DFT results

A (110)-oriented surface of Rb2Pd [Fm-3m] was studied in DFT-r2SCAN, where its γ_surf equals 0.18 J/m2. Within r2SCAN+rVV10, the (110) surface of Ag2HgSiTe2Se2 [C2] is found to have a γ_surf of 0.40 J/m2. Within DFT-r2SCAN, a (0001)-oriented surface of Mn3CoNi2 [P-3m1] is found to have a γ_surf of 2.61 J/m2. A (101)-oriented surface of olivine lithium nickel phosphate was studied in r2SCAN+U, where its γ_surf equals 0.88 J/m2. Within DFT-r2SCAN, a (01-12)-oriented surface of Be3AlTi4N7 [P3m1] is found to have a γ_surf of 2.01 J/m2. The (106) surface of NaSiAsS [Amm2] was studied in r2SCAN+rVV10, where its γ_surf equals 0.19 J/m2. Within DFT-r2SCAN, a (21-31)-oriented surface of Mg3Rh3In [R-3m] is found to have a γ_surf of 1.63 J/m2. Within DFT-r2SCAN, a (001)-oriented surface of HfWRe2N6 [Cmcm] (remark: may be polar) is found to have a γ_surf of 3.22 J/m2. A (10-14)-oriented surface of TlSiTe3 [R-3] was studied in DFT-r2SCAN, where its γ_surf equals 0.12 J/m2. Within DFT-r2SCAN, a (-111)-oriented surface of Ca2Pb2ZrTi3O12 [P1] is found to have a γ_surf of 1.07 J/m2. A (11-22)-oriented surface of HfZr [P-6m2] was studied in DFT-r2SCAN, where its γ_surf equals 2.03 J/m2. A (100)-oriented surface of ZrSn2Se4 [Pbam] was studied in DFT-r2SCAN, where its γ_surf equals 0.07 J/m2.